| crystal | space group | theory | largest atomic moment [μB] | magnetisation [T] | lead of parallel spins over the best other order [meV per magnetic atom] |
|---|---|---|---|---|---|
| MoMn3O6 | R3, no. 146 | r2SCAN | 3.98 | 0.00 | -50 |
| NiVF4 | Cmmm | r2SCAN+U | 2.26 | 0.16 | -30 |
| FeKTe2 | I-42d, no. 122 | r2SCAN+rVV10 | 3.43 | 0.00 | -301 |
| Sc2Mn2Se5 | C2/m, no. 12 | r2SCAN+rVV10 | 4.37 | 0.00 | -19 |